Computed values

HSE06@PBE predicts that the (010) face of ordered Hf$_{0.5}$Zr$_{0.5}$O$_{2}$ (space group Cmmm) (13.8 Å thin film) has a calculated energy gap of 5.43 eV.
WC predicts that Mn$_{6}$MgInC$_{2}$ (space group Fm$\bar{3}$m) has a calculated energy gap of 0.00 eV.
DFT (PBE) predicts that a (110) surface slab of NiFe (slab thickness ca. 9 Å, Miller indices {100} in the underlying cubic lattice, Ru substitution at the outermost Fe positions) has a calculated energy gap of 0.00 eV.
DFT (PBE) predicts that LaBi$_{3}$Se$_{4}$ (space group Pm$\bar{3}$m) has a calculated energy gap of 0.00 eV.